Task: estimate the HSE03+SOC result for TiTaCr4 in F-43m (-2% biaxial strain in the (110) plane).
Answer: density of states within about 0.2 eV of the Fermi level 0.449 states/eV per atom, energy relative to the unstrained cell 12.61 meV/atom and mean in-plane stress, positive in tension -7.988 GPa

Q: What does PET-OMat-S (machine-learned potential) give for Sc2BiS4 in C2/m?
A: The volume is 24.5 Å³ per atom.

Q: What does GGA-PBEsol give for CsAlC2S6 in R-3 (remark: doubtful)?
A: The mean electronic relative permittivity is 5.505 and the long-wavelength refractive index (mean over directions) is 2.346.

Task: estimate the GGA-PBEsol result for Sc2IrAg in Fm-3m (on the lattice of Sc2IrCu).
Answer: density of states within about 0.2 eV of the Fermi level 0.581 states/eV per atom, mean Fermi velocity 4.820 10⁵ m/s, Drude plasma energy (mean over directions) 4.804 eV and resistivity times mean free path, ρλ (mean over directions) 11.67 10⁻¹⁶ Ω m²

Q: What does SevenNet-l3i5 (machine-learned potential) give for ordered Pd3In1.5Ga0.5Mg in Cmmm (remark: doubtful: it relaxed to a cell whose proportions differ from the given one's by over 8%)?
A: The shear modulus (Hill average) is 15.64 GPa, the Young's modulus (Hill average) is 44.95 GPa, the Poisson's ratio (Hill average) is 0.437, the longitudinal speed of sound in a polycrystal is 3.949 km/s, the transverse speed of sound in a polycrystal is 1.318 km/s and the elastic Debye temperature is 173.9 K.

Q: What does HSE give for KLi2BiS4 in I-42m?
A: The calculated band gap is 2.22 eV.

Task: estimate the BEEF-vdW result for Cs2Rb2BeAsP in R3m.
Answer: mean electron effective mass 0.29 electron masses

In experiments on unstrained GaN (cubic, F-43m), the band gap is 3.3 eV.
Task: estimate the HSE result for zinc-blende GaN in F-43m (+3% uniaxial strain along [111]).
Answer: calculated band gap 2.75 eV